DFT results

r²SCAN+rVV10 gives ZnSe(100) [F-43m] covered by NbSe2(0001) [P63/mmc] a minimum interfacial distance of 2.58 angstrom and an interface dipole Δ of 0.120 eV.

r²SCAN+rVV10 gives AlN(0001)B [P63mc] covered by Nd(0001) [P63/mmc], coincidence cell 3 a minimum interfacial distance of 2.42 angstrom.

r²SCAN+rVV10 gives CdO(100) [Fm-3m] covered by Ti2O(10-10) [P-3m1] a minimum interfacial distance of 1.80 angstrom and an interface dipole Δ of 0.0248 eV.

r²SCAN+rVV10 predicts that CaO(100) [Fm-3m] covered by Pt2Si(101) [I4/mmm] has a minimum interfacial distance of 2.24 angstrom and an interface dipole Δ of 2.12 eV.

r²SCAN+rVV10 predicts that Ca5P3O12F(0001) [P63/m] covered by TaB2(0001) [P6/mmm] has a minimum interfacial distance of 2.19 angstrom and an interface dipole Δ of 2.01 eV.

r²SCAN+rVV10 predicts that InF3(01-12) [R-3c] covered by V3B2(100) [P4/mbm] has a minimum interfacial distance of 1.95 angstrom and an interface dipole Δ of -0.00157 eV.

r²SCAN+rVV10 predicts that Sr2SnS4(010) [Ama2] covered by Ta3Al2C(110) [P4132] has a minimum interfacial distance of 2.38 angstrom and an interface dipole Δ of 1.45 eV.

r²SCAN+rVV10 gives BaTiO3(110) [P4mm] covered by CaO(100) [Fm-3m] a minimum interfacial distance of 2.28 angstrom.